According to r2SCAN meta-GGA, MgAg2F8 (P21/c, No. 14) has a mean electron effective mass of 1.90 m_e.
At the r²SCAN+rVV10 level, Cs2NaDyBr6 (Fm-3m) shows a mean electron effective mass of 1.50 m_e.
At the r2SCAN meta-GGA level, SrPuGeO5 (C2/c) shows a mean electron effective mass of 8.70 m_e.
According to r²SCAN+rVV10, Rb2SiS4 (C2/m) has a mean electron effective mass of 1.70 m_e.
At the r2SCAN meta-GGA level, Sr7SnN6 (Pbcn) shows a mean electron effective mass of 0.28 m_e.
At the r²SCAN+U level, Mo2Ca3Si3O12 (Ia-3d, No. 230) shows a mean electron effective mass of 1.00 m_e.
At the r²SCAN+rVV10 level, TcHgTl2Cl8 (P-1, No. 2) shows a mean electron effective mass of 18.00 m_e.
According to r²SCAN+rVV10, CsO8 (Immm, No. 71) has a mean electron effective mass of 5.30 m_e.